Computed values

r²SCAN predicts that SrCaZr$_2$O$_6$ (space group P4/mmm) has a formation energy of -3.52 eV atom⁻¹.
HSE06 gives KAgO2 (space group Pmmm) a formation energy of -0.57 eV atom⁻¹.
PBEsol predicts that IrNi$_2$Cu$_2$ (space group Imm2) has a formation energy of 0.09 eV atom⁻¹.
MACE-MPA-0 (machine-learned potential) gives Cs$_5$AuAs$_2$ (space group R-3m) a formation energy of -0.38 eV atom⁻¹.
PET-OMat-S (machine-learned potential) predicts that Fe$_4$Pt$_3$Mn (space group Pmmm) has a formation energy of -0.14 eV atom⁻¹.
mBEEF predicts that VPt$_2$SSe$_5$ (space group P3m1) (remark: doubtful: it includes the strain energy of another functional's geometry) has a formation energy of -0.47 eV atom⁻¹.
PBEsol gives Bi2RuFeO6 (space group Cm) a formation energy of -1.08 eV atom⁻¹.
r²SCAN gives Ti4B2SnPb (space group P2/m) a formation energy of -0.49 eV atom⁻¹.
SevenNet-0 (machine-learned potential) predicts that Cu$_5$AgSe (space group P4/mmm) has a formation energy of 0.07 eV atom⁻¹.
GAM predicts that FeCo$_6$Ni$_2$ (space group Immm) (remark: doubtful: it includes the strain energy of another functional's geometry) has a formation energy of 0.02 eV atom⁻¹.
r2SCAN+rVV10 gives Y$_3$N$_2$ (space group R-3m) a formation energy of -1.59 eV atom⁻¹.
r²SCAN gives Co$_2$CuIn (space group P4/mmm) a formation energy of 0.16 eV atom⁻¹.